amorphous InGaZnO<sub>4</sub> with a low mass density of 5.53 g cm⁻³, O atom (neighbours Zn at 2.03 Å (which has 4 O), In at 2.07 Å (5 O), In at 2.12 Å (5 O), In at 2.42 Å (4 O); 4.47 Å from the defect) at an O vacancy holding one H (charge 0; as H on metal; the missing O was bonded to 1 In, 1 Ga and 1 Zn; nearest metals Ga at 1.7 Å, Zn at 2.2 Å, In at 2.6 Å, Zn at 3.1 Å and Zn at 3.5 Å) | LAK on r2SCAN geometries (remark: a learned potential made the glass; this form is never the stable one in HSE06) | s contribution to the local spin moment in the PAW sphere: 0.010 electrons | on-site p spin magnetisation within the PAW radius: 0.063 electrons